DFT results

Formula; Space group; Case; Theory; Remark; Energy of substitution [eV]
4H-SnS2; -; erbium substitutional on tin, 1/8 substitution; PET-OMat-S (machine-learned potential); doubtful: it includes the strain energy of another functional's geometry; -2.5
GeSi2; P63/mmc, No. 194; antimony substitutional on germanium, 1/12 substitution; TM; doubtful: it includes the strain energy of another functional's geometry; 1.0
Ti2GeO6; P42/mnm, No. 136; bismuth substitutional on titanium, 1/8 substitution; PET-OMat-S (machine-learned potential); -; 7.1
Ti3FeAl3Si2; P31m, No. 157; gallium substitutional on silicon, 1/6 substitution; DFT-LDA; doubtful: it includes the strain energy of another functional's geometry; 0.3
hexagonal perovskite BaNiO3; -; vanadium substitutional on nickel, 1/6 substitution; DFT (PBEsol); -; -5.0
PdNb2Se6; C2/m, No. 12; arsenic substitutional on selenium (site 2 of 3), 1/30 substitution; r2SCAN+D3(BJ); -; 1.4
SrMgIn3; I-4m2; Ag substituting for In (5-fold site), 1 in 15; DFT (PBEsol); -; -0.1
MgCd5S4Te2; Cm, No. 8; copper substitutional on cadmium (site 3 of 5), 1/15 substitution; DFT (PBEsol); doubtful; 1.1
YAu8Al2; C2/m, No. 12; lanthanum substitutional on yttrium, 1/4 substitution; r2SCAN meta-GGA; -; 0.1
CaIn2Bi2; P63/mmc, No. 194; tantalum substitutional on calcium, 1/6 substitution; DFT (PBEsol); doubtful; 4.7
MnNi2Zn; Fm-3m, No. 225; cobalt substitutional on nickel, 1/16 substitution; r2SCAN meta-GGA; -; 0.3
MgTiRh4Zn2; P4/mmm, No. 123; aluminum substitutional on zinc (site 1 of 2), 1/8 substitution; DFT (PBEsol); -; -1.7
MnCrF5; C2/c; Al substituting for Mn, 1 in 4; r2SCAN meta-GGA; doubtful; -1.5
delafossite PdCoO2; R-3m; Ca substituting for Pd, 1 in 7; r2SCAN meta-GGA; -; -2.8
RbBr4; P1; Ba substituting for Rb (9-fold site), 1 in 6; DFT-LDA; doubtful: it includes the strain energy of another functional's geometry; -2.2
Au10Zn2Bi; P-1, No. 2; aluminum substitutional on zinc (site 1 of 2), 1/4 substitution; r2SCAN meta-GGA; doubtful: it includes the strain energy of another functional's geometry; -0.6
Ca2Ir3ZnGa4; P-4m2, No. 115; cadmium substitutional on gallium (site 2 of 3), 1/16 substitution; r2SCAN meta-GGA; -; 1.4
Ga4NP2As; Pm, No. 6; selenium substitutional on nitrogen, 1/4 substitution; DFT (PBEsol); -; -0.7
Ga3AlAs2Sb2; C2; Sn substituting for Ga (site 2 of 2), 1 in 12; PET-OMat-S+D3(BJ) (machine-learned potential); -; 0.7
GaSe; P-6m2, No. 187; beryllium substitutional on selenium (site 1 of 2), 1/16 substitution; BEEF-vdW; doubtful; 3.9
ordered In0.5Al0.5P; Pm, No. 6; magnesium substitutional on indium (site 3 of 3), 1/6 substitution; HSE06 hybrid DFT; doubtful: it includes the strain energy of another functional's geometry; 0.7
Pt5GaP; P4/mmm, No. 123; cadmium substitutional on gallium, 1/4 substitution; HSE06 hybrid DFT; -; 0.7
SrGe2; Pnma; Ca substituting for Sr (9-fold site), 1 in 8; PET-OMAD-S (machine-learned potential); -; 0.1
Cd6S5Se; P2/m; P substituting for S (site 3 of 3), 1 in 10; DFT (PBEsol); -; 2.0